Simulation summary

PBEsol predicts that ScNiNSe (P4/mmm) has a volume of 13.9 Å³/atom.
rev-vdW-DF2 predicts that NbSiSe (P4/nmm, No. 129) has a density of states within about 0.2 eV of the Fermi level of 0.455 states/eV per atom, a shear modulus (Hill average) of 41.77 GPa, a Young's modulus (Hill average) of 103.1 GPa, an elastic constant C11 of 229.1 GPa, an elastic constant C12 of 60.61 GPa and an elastic constant C13 of 28.77 GPa.
DD-PBE0 gives Cs2PdHgBr6 (I4/mmm, No. 139) a theoretical smallest direct gap of 2.497 eV.
LDA gives Rb2PbSb2 (Ibam, No. 72) a theoretical smallest direct gap of 0.161 eV.
r2SCAN gives Pd8Sn2Bi (C2/m) a lattice constant a of 14.80 Å, a lattice constant b of 4.087 Å, a lattice constant c of 6.487 Å, a density of 11.53 g/cm³, a mean distance to the nearest neighbour of 2.687 Å and a β of the conventional cell of 107.8 °.
PBEsol predicts that MnFe6Ga6 (Immm) has a formation energy of -0.17 eV/atom.
rev-vdW-DF2 gives PdInF6 (C2/m, No. 12) a volume of 14.0 Å³/atom.
r2SCAN+rVV10 predicts that quaternary Heusler CrFeCoGe (F-43m) (+1.6% biaxial strain in the (001) plane) has a theoretical band gap of 0.00 eV.